Simulation summary

Compound & Space group & Method & Result \\
\hline
C₆H₁₀S₂ & P2₁/c & r2SCAN+rVV10 & mean Bader charge (C) -0.08 e; mean Bader charge (H) 0.06 e; mean Bader charge (S) -0.05 e \\
CrInK₂Br₆ & P2₁/c & r2SCAN+U+rVV10 & mean Bader charge (K) 0.86 e; mean Bader charge (In) 0.83 e; mean Bader charge (Cr) 1.45 e; mean Bader charge (Br) -0.67 e \\
SrPdSb & I41md & r2SCAN+rVV10 & mean Bader charge (Sr) 1.43 e; mean Bader charge (Pd) -0.82 e; mean Bader charge (Sb) -0.61 e \\
Y₅RbPo₈ & C2/m & r2SCAN+rVV10 & mean Bader charge (Rb) 0.84 e; mean Bader charge (Y) 1.78 e; mean Bader charge (Po) -1.22 e \\